Computed values

1. amorphous SiOCN (hydrogen content 11 at.%, cell composition Si40O40N18C10H14), reaction Si-O + NH3 → Si-NH2 + H-O of one molecule with one Si-O bond, at one 1.65 Å bond picked for a low transition state and for a low product, with the attacked Si bonded to 2 O and 2 N, and the leaving O to 2 Si at an angle of 134° to the bond, at the transition state: r2SCAN+rVV10 (remark: the glass is a bond-switching model) wavenumber of the imaginary mode with the remaining glass immobilised 105 cm-1, interatomic distance from the attacked Si center to the leaving-group O 2.63 Å, distance between the attacked Si and the N of the molecule 1.84 Å, r(N_mol···H_transferred) 1.09 Å, O···H distance (leaving atom to transferred atom) 1.65 Å
2. clean TiN(100), N atom (bonded to 2 C and Si, and to Ti of the surface) of intact adsorbed trimethyl(pyrrolidino)silane, coverage 0.86 per nm²: PBEsol ΔSCF on r2SCAN+rVV10 geometries (remark: not checked against measurements; the hole is probably overscreened in this small cell) core-level N 1s binding-energy shift (relative to N bonded to 2 C and Si in gaseous SiMe3(NC4H8), after adding the adsorbate-free surface's work function) -0.35 eV
3. slab model of the orthorhombic Pbcn ZrO2 (001) surface (free-standing, 6 cation layers), indexed on a 5.0 × 5.6 × 5.2 Å cell, with 2 H2O taken up on each face per 28 Å² cell: r2SCAN+rVV10 (remark: not checked against measurements; the Pbcn crystal isn't quite a minimum; it may have no barrier to the lower form; sensitive to the arrangement of H; only metastable; the k-mesh can miss a band edge) depth of the bulk conduction band minimum below the mean vacuum level of the two faces 1.89 eV
4. amorphous HfO2 with 6.7 OH per nm², surface Hf atom (bonded to 6 O, and to O of the adsorbate; 3.0 Å below the adsorbate-free surface's top heavy atom) beside intact adsorbed MeOH, coverage 0.84 per nm²: HSE06 ΔSCF on r2SCAN+rVV10 geometries (remark: its lab check passed, but had no case like this; one small patch, and a learned potential made the glass; less sure for a transition metal in a compound) Hf 4f7/2 core-level shift with respect to the substrate line 0.43 eV